crystal & space group & system & theory & remark & result \\
\hline
amorphous InGaZnO4 & - & O atom (bonded to 2 Ga and 1 Zn at 1.80 to 2.06 Å), defect-free, quenched sample 2 & DFT-r2SCAN & such values missed their lab check; a learned potential made the glass & quadrupole coupling C_Q of ¹⁷O 5.60 MHz; field-gradient asymmetry η 0.36 \\
reaction MoO(OH)* + H* → MoO* + H2O* on Mo/Si-terminated tetragonal MoSi2(110) & - & - & r2SCAN+rVV10//rev-vdW-DF2 & the same calculation in rev-vdW-DF2 missed its lab check; the saddle is only one stage's, and another may be higher; DFT didn't follow the whole path & activation barrier from the separately adsorbed reactants 1.94 eV \\
cubic Al2La & Fd-3m & lanthanum on the aluminum site & RPBE + dilute-defect thermodynamics with r2SCAN vibrations & not checked against measurements & log10 of the equilibrium concentration per lattice site at 400 °C (stoichiometric crystal) -12.4; log10 of the equilibrium concentration per lattice site at 400 °C (0.2 at.% excess Al) -20.5; log10 of the equilibrium concentration per lattice site at 400 °C (0.2 at.% excess La) -2.7 \\
gaseous Ta(OEt)⁻ & - & quartet, anion of: ethoxotantalum & ωB97X-D3(BJ) & - & zero-point energy 1.881 eV \\
4H-SiC & - & substitutional copper impurity at the carbon site, 4H phase, k-type C position, uncharged, 3 unpaired e⁻, defect conc. 1E20/cm3 & r2SCAN + T-matrix and Boltzmann transport & this method missed its lab check; leaves out scattering by the defect's spin or reorientation & lattice thermal conductivity at 300 K (perpendicular to c) 179 W/(m K); lattice thermal conductivity at 300 K (along c) 158 W/(m K) \\
(101)-oriented α-cristobalite SiO2 with 2.4 O–TMS and 2.4 OH surface groups per 100 Å² & - & band of the O-H stretch of OH bonded to Si (3 modes per cell), 1.6 nm² surface cell & DFT-PBEsol & such values missed their lab check in r2SCAN+rVV10; one of several forms of this termination & harmonic wavenumber (intensity-weighted mean) 3679 cm-1 \\
monoclinic HfO2 & P21/c & Sc on Hf's site next to interstitial H, net spin 1 μB at charge +1 and 0 μB at charge 0 & DFT-HSE06 & from an extrapolated curve; such values missed their lab check & relaxation energy (charge +1, from the geometry of charge 0) 1.01 eV; Huang Rhys factor (charge +1, from the geometry of charge 0) 33 \\
gaseous Ni(CNMe) & - & name: (methyl isocyanide)nickel & ωB97M-V//ωB97X-D3(BJ) & - & ground-state spin multiplicity 1 \\